DFT results

crystal	symmetry	system	method	remark	result	experimental value
Ni₂Cu₇	#189	Pd substitutional on Cu (Pd(Cu)) (13-fold site), Pd doping level: 14.3%	HSE06	-	density of states within about 0.4 eV of the Fermi level 0.371 states/eV per atom	-
MnSeO₄	#63	-	r2SCAN	-	hole mass (harmonic mean over directions) 1.139 m_e; largest spin moment on one atom 4.556 μB	ordered moment = 4.76 μB (α, NiSO4 type, for Mn, 5 K, neutron diffraction)
ordered BaIn₂.₅Ga₁.₅	#21	Zn substitutional on In (Zn(In)) (site 2 of 4), 1 of 15 replaced	r2SCAN	-	density of states within about 0.4 eV of the Fermi level 0.272 states/eV per atom	-
Hf2PtAu	-	(001) film, about 13 Å thick (on the ordered crystal's own axes), with Zr for the outermost Hf	PBEsol	-	calculated band gap 0.0 eV	-
Zn2WMoN4	P-6m2	(11-20) surface, 7.2 Å film	TM	doubtful: it includes the strain energy of another functional's geometry	surface energy 3.0 J/m2	-
LaNi₂O₄	#15	-	HISS	doubtful: the cell's symmetry or starting geometry may have kept it from a lower structure	calculated widest gap near the Fermi level 0.514 eV; calculated gap between filled and empty levels 0.000 eV; largest spin moment on one atom 0.615 μB	-
Sn₄SbP₂	#166	Al substitutional on Sn (Al(Sn)) (6-fold site), 1 of 16 replaced	r2SCAN+rVV10	doubtful: it includes the strain energy of another functional's geometry	substitution energy 0.0 eV	-
KCN	Cc	(010) surface, 4.4 Å film	PET-OMAD-S (machine-learned potential)	-	surface energy 0.2 J/m2	-
(100)-oriented Nb₂Pd surface	#69	9.0-Å-thick slab	optB86b-vdW	-	density of states within about 0.2 eV of the Fermi level 1.178 states/eV per atom	-
Ba2SrS3	Immm	(001) surface, 13.2 Å film	PBEsol	-	electron affinity 1.8 eV	-
IrPd₃Ni₄Si₈	#8	neutral Pd self-interstitial (Pdᵢ), cell size N_atoms = 32	r2SCAN+rVV10	-	density of states within about 0.4 eV of the Fermi level 0.272 states/eV per atom	-
SnSi2N4	Cc	-	r2SCAN	-	lattice constant a 6.660 Å; lattice constant b 9.798 Å; lattice constant c 5.827 Å	-
SrCaZnAs₂	#36	S substitutional on As (S(As)) (6-fold site), 1 of 12 replaced	HSE06	-	calculated widest gap near the Fermi level 1.256 eV; calculated gap between filled and empty levels 0.000 eV	-
Mg₂Cr₂Fe₄B₇C	#42	middle one of the dopant pairs	PBEsol	-	lattice constant a 5.782 Å; lattice constant b 11.51 Å; lattice constant c 16.99 Å; shortest distance between the two C atoms 2.894 Å	-
Al2CS	I-42d	(110) surface, 5.3 Å film	r2SCAN+D3(BJ)	-	electron affinity 4.0 eV	-
Cd₃Se₂Te	#119	neutral Te antisite on the Se site (Te(Se)), cell size N_atoms = 30	RS-DDH	-	calculated widest gap near the Fermi level 1.468 eV; calculated gap between filled and empty levels 1.468 eV	-
Ga₈Ge	#12	Sn substitutional on Ga (Sn(Ga)) (next to 8 Ga and 1 Ge), 1 of 24 replaced	MACE-MPA-0 (machine-learned potential)	doubtful	substitution energy 0.2 eV	-
V₅RuSi₂	#115	Ge substitutional on Si (Ge(Si)), 1 of 8 replaced	AM05	-	density of states within about 0.4 eV of the Fermi level 0.609 states/eV per atom	-
TiCoGe	#186	-	PET-OMat-S (machine-learned potential)	without LO-TO splitting	top optical phonon 284 cm-1	-
PtNiCu₆	#12	neutral Pt antisite on the Cu site (Pt(Cu)) (next to 8 Cu, 1 Ni and 3 Pt), 32-atom supercell, elemental reference states	PBEsol	-	defect formation energy 0.1 eV	-
CaZrF₆	#67	neutral missing Ca atom (V(Ca)), 32-atom supercell, elemental reference states	HSE06	doubtful: it includes the strain energy of another functional's geometry	defect formation energy 14.9 eV	-
EuF3	Pnma	Ti substituting for Eu, 12.5% Ti	r2SCAN	doubtful: the cell isn't fully relaxed	net spin moment of the cell 43 μB; largest spin moment on one atom 6.137 μB	-
(101)-oriented Co₂Pt₃Cu surface	#123	7.8-Å-thick slab	r2SCAN	-	surface energy 2.1 J/m2	-
Y₄AsSe₃	#65	neutral missing Se atom (V(Se)) (site 2 of 2), cell size N_atoms = 32	HSE06	-	density of states within about 0.4 eV of the Fermi level 0.384 states/eV per atom	-
ordered CdS₀.₆Se₀.₄	#44	-	HSE06	-	calculated widest gap near the Fermi level 1.674 eV; calculated gap between filled and empty levels 1.674 eV	-
Ba5SrTi4O14	Amm2	-	rigid-ion Morse (force field)	-	bulk modulus 122 GPa	-
(112̄0)-oriented AgNiS₂ surface	#194	8.3-Å-thick slab	SG4	-	density of states within about 0.2 eV of the Fermi level 0.528 states/eV per atom	-
AlB2-type YB₂	-	O substitutional on B (O(B)), 1 of 16 replaced	SCAN	doubtful: it includes the strain energy of another functional's geometry	substitution energy -2.4 eV	-
TaWS₂Te₂	#156	Sb substitutional on Te (Sb(Te)) (site 2 of 4), 1 of 12 replaced	r2SCAN	doubtful: the average over energy may be far from the value at the Fermi level itself, and can even change the other way	density of states within about 0.4 eV of the Fermi level 0.478 states/eV per atom	-
PtGe₂	#225	-	MACE-MPA-0 (machine-learned potential)	-	shear modulus (Hill average) 29.26 GPa; Young's modulus (Hill average) 81.14 GPa; elastic constant C11 158.6 GPa; elastic constant C12 99.73 GPa; elastic constant C44 29.14 GPa; Poisson's ratio (Hill average) 0.387	-
Rh2NiIn3	P-3m1	-	r2SCAN	-	lattice constant a 4.500 Å; lattice constant c 11.02 Å; density 10.47 g/cm³; mean distance to the nearest neighbour 2.729 Å; shortest distance between two atoms 2.708 Å	-
BaHfF6	Cmme	-	G0W0+BSE	-	binding energy of the lowest direct exciton 2.288 eV; energy of the lowest bright exciton 9.248 eV; refractive index at 589 nm with excitons 1.555	-